{"formula": "Au (gold)", "sg": "Fm-3m", "case": "Li on Au's site at the intrinsic stacking fault on (111)", "xc": "r²SCAN (VASP)", "relaxation volume (far from the fault) [Å³]": -3.8}
{"formula": "NiSi (nickel monosilicide)", "sg": "Pnma", "case": "off-center N on Ni's site", "xc": "r2SCAN", "relaxation volume (192-site supercell) [Å³]": 2.8, "distance from the defect atom to the nearest Si atom [Å]": 1.80, "displacement of the N defect atom from the center of its site [Å]": 1.03, "Bader charge of the N defect atom [e]": -2.28}